Simulation summary

Within DD-PBE0, oxygen vacancy (V_O) in amorphous indium zinc oxide with In:Zn = 1:1 (average of all samples) (remark: a learned potential made the glass; not checked against measurements) is found to have a percolation barrier for migration, referenced to the deepest site, charge +2 of 1.27 eV.
Within ωB97M-V//ωB97X-D3(BJ), gaseous FeF2(CO)2 (name: dicarbonyldifluoroiron) (remark: a ground state's spin is unsure; spin-contaminated) is found to have a negative-ion energy change on relaxing from the neutral's geometry of -1.06 eV.
amorphous Ga$_2$O$_3$ with an O vacancy (S8 (180-atom structural model)) was studied in DFT-r2SCAN (remark: a learned potential made the glass; not checked against measurements; the RPA puts such levels lower in energy), where its E$_C$ − ε(+2/0) with each charge state at its lowest-energy site equals 0.43 eV.
wurtzite AlN with Ca on 8.33% of the cation sites and Si on 8.33% of the cation sites (stress-free, one quasi-random Al40Ca4Si4N48 cell, single domain) was studied in r2SCAN+rVV10 (remark: this method missed its lab check), where its d$_{33}$ equals 6.2 pm/V, its d$_{31}$ equals -2.5 pm/V, its d$_{15}$ equals -3.6 pm/V and its film piezoelectric modulus d33,f under substrate clamping, along c equals 4.56 pm/V.
one In atom on free-standing monolayer h-BN with a 21.8° tilt boundary of pentagons and heptagons, with N-N bonds (where it lands from above, in a periodic sheet of 96 atoms) was studied in HSE06+rVV10 on r2SCAN+rVV10 geometries (remark: the cell has a second, opposite boundary), where its HOMO energy referenced to vacuum at the atom-bearing face equals -5.80 eV and its lowest unoccupied level relative to vacuum on the atom side equals -2.97 eV.
the twin boundary on (31-42) in hcp Os was studied in DFT-r2SCAN (remark: not checked against measurements), where its Griffith work of fracture to the crystal's plain, relaxed surfaces equals 5.64 J/m^2 and its energy per unit area to cleave the defect-free crystal along the boundary planes equals 8.23 J/m^2.
Within a collision-limit estimate on CCSD(T)//PBE0-D3(BJ) with Lindemann falloff, the gas-phase reaction Al(CH2CHCH2)Cl2 → Al(CH2CHCH2)Cl + Cl (remark: not checked against measurements) is found to have a log10 of the upper limit to the rate constant in s⁻¹ at 300 °C in 100 Pa of N$_2$ of -27.4.
CH$_3$OH* → CH$_2$OH* + H* on Mo(110) was studied in RPBE//rev-vdW-DF2, where its activation barrier relative to the adsorbed reactant equals 0.91 eV and its E$_{TS}$ relative to the gas-phase reactant equals 0.63 eV.
the gas-phase reaction CH2CHCHCCCH2 → CH2CHCCCCH2 + H was studied in a collision-limit estimate on PBE0-D3(BJ) with Lindemann falloff (remark: not checked against measurements), where its log10 of the upper limit to the rate constant in s⁻¹ at 300 °C in 100 Pa of N$_2$ equals -14.9.
a-InTiO_x (In:Ti = 5:1) was studied in DFT-r2SCAN (remark: a learned potential made the glass; not checked against measurements), where its share of linked metal-oxygen polyhedra that share a corner equals 68 %, its share of linked metal-oxygen polyhedra that share an edge equals 31 % and its share of linked metal-oxygen polyhedra that share a face equals 1 %.
Within harmonic transition-state theory on RPBE//rev-vdW-DF2, the reaction CH3NC(CH3)(O)O* → CH3C(O)O* + CH3N* on Cu(111) is found to have a decadic logarithm of the forward rate coefficient in s⁻¹ at 200 °C of 11.0, a decadic logarithm of the forward rate coefficient in s⁻¹ at 300 °C of 11.5, a decadic logarithm of the forward rate coefficient in s⁻¹ at 400 °C of 11.8 and a log10 of the reverse rate coefficient in s⁻¹ per surface site at 300 °C, for unit coverages of the reacting species of -6.2.
Within self-consistent HSE06 on r2SCAN+rVV10 geometries, a shorted capacitor of wurtzite AlN (0001) between Ta-ended TaC(111) electrodes (8 cation planes thick, rock-salt TaC strained to fit the film, abrupt single-domain model) (remark: not checked against measurements; a hybrid is unreliable in the metal) is found to have a normal component of the electric field within the film (negative if directed against the polarisation) of -6.7 MV/cm.
Within ωB97M-V//ωB97X-D3(BJ), dissociative electron capture by gaseous CF$_3$OH to give CF$_2$OH + F⁻ (parent molecule: trifluoromethanol) (remark: not checked against measurements) is found to have a 0 K thermochemical threshold energy of 2.17 eV.
Within DFT (LDA), Mg/Ta co-substituted wurtzite GaN with cation-site fractions of 8.33% Mg and 4.17% Ta (fully relaxed, single Ga$_{42}$Mg$_4$Ta$_2$N$_{48}$ SQS) (remark: not checked against measurements) is found to have an open-circuit LA velocity along c, v$_L$^D of 7.67 km/s.
Within ωB97M-V without VV10//ωB97X-D3(BJ), gaseous InH2Ph (name: dihydrido(phenyl)indium) is found to have an electric dipole moment of 0.70 D.
Within LAK on r2SCAN geometries, a Zn atom (neighbours O at 1.89, 2.01 and 2.46 Å; nearest metal Zn at 2.87 Å; 1.51 Å from the defect) with the most spin in its sphere at an O vacancy holding one H (charge 0; as H on metal; the missing O was bonded to 4 Zn; nearest metals Zn at 1.5 Å, Zn at 2.3 Å, Zn at 2.9 Å, Zn at 3.1 Å and Zn at 3.2 Å) in amorphous 1:1:4 indium-gallium-zinc oxide (remark: a learned potential made the glass; it may ionize in a larger cell; this form is never the stable one in HSE06) is found to have a s-like net spin within the atom's PAW radius of 0.130 electrons, an atomic p spin population (PAW sphere) of 0.065 electrons and a d component of the site-projected spin magnetisation (PAW sphere) of -0.005 electrons.
Within r2SCAN+rVV10 with HSE06 band edges, a Mo interstitial defect in zinc blende InP [F-43m] (remark: a lower state may be missing; a further charge may be stable) is found to have a lowest charge state that is stable of 0.00 e.
the reaction Ru(dmbd)(CO)3* → Ru(CH3C(CH)C(CH2)CH3)(CO)3* + H* on Ru/Si-terminated CsCl-type RuSi(110) precovered with 1.2 dmbd per nm² (1.7 nm² cell, dmbd: 2,3-dimethylbutadiene) was studied in rev-vdW-DF2, where its transition-state C–H bond length for the bond being broken equals 1.92 Å, its imaginary frequency of the transition state (magnitude, rigid slab) equals 390 cm^-1, its net QTAIM charge on the adsorbate in the transition state equals -0.37 e and its zero-point energy correction to the forward activation energy equals -0.19 eV.
oxygen vacancy (V_O) in amorphous indium zinc oxide with In:Zn = 2:1 (average for O sites with 4 Zn nearest neighbors) was studied in DFT-r2SCAN (remark: a learned potential made the glass; not checked against measurements), where its energy relative to the mean O site, charge state +2 equals 0.01 eV.
*SiBrI → *SiI + *Br on NbSi$_2$(10-12) (Si-terminated) was studied in harmonic transition-state theory on rev-vdW-DF2 (remark: this method missed its lab check on barriers; a pose with a barely broken bond is lower), where its log10 of the reverse rate coefficient in s⁻¹ per surface site at 300 °C, for unit coverages of the reacting species equals 3.4.
Within DFT-r2SCAN, an O atom (bonded to 3 In and 1 Zn; to 3 In and 2 Zn without the defect; 2.68 Å from the defect) at an O vacancy holding two H (charge +2; as one H on metal and a hydroxyl; the missing O was bonded to 3 In and 1 Zn; nearest metals Zn at 2.1 Å, In at 2.1 Å, In at 2.2 Å, In at 2.7 Å and Zn at 2.8 Å) in a-In-Zn-O (cation ratio In:Zn = 1:3) (remark: not checked against measurements; a learned potential made the glass; without the cell's charged background, about 0.2 eV higher per unit of positive charge; with the core hole its sign may differ) is found to have an initial-state ΔBE(O 1s) vs. the O mean in the defect-free film of -0.01 eV and an initial-state O 1s core-level binding energy shift relative to the same atom in the defect-free structure of 0.04 eV.
The etch step (*Ge)GeF3 + HCl(g) → *GeH + GeClF3(g) (HCl breaking the last Ge-Ge back bond; once the site has reacted with 2 HF) on Ge(100)-(2×1), with one H on each dimer atom (1.28 nm² cell) was studied in rev-vdW-DF2//r2SCAN+rVV10 (remark: r2SCAN+rVV10 missed its lab check on barriers; may include the relief of strain in an etched pit; other bonds change too), where its reverse energy barrier ΔE‡ relative to an intermediate equals 0.53 eV.
An In atom (bonded to 5 O; 3.87 Å from the defect) at an O vacancy holding two H (charge 0; as two H on metals; the missing O was bonded to 2 In, 1 Ga and 1 Zn; nearest metals Ga at 1.8 Å, In at 2.2 Å, In at 2.3 Å, Zn at 2.3 Å and In at 3.6 Å) in InGaZnO$_4$ quenched into the amorphous state at 270 K ps⁻¹ was studied in HSE06 on r2SCAN geometries (remark: such values missed their lab check, which had only other elements; a learned potential made the glass), where its ¹¹⁵In C_Q equals -257 MHz.
an Co atom inserted into amorphous Al$_2$O$_3$ (electron chemical potential at midgap) was studied in DFT-r2SCAN (remark: not checked against measurements; a learned potential made the glass), where its lowest-energy charge state equals 2 e.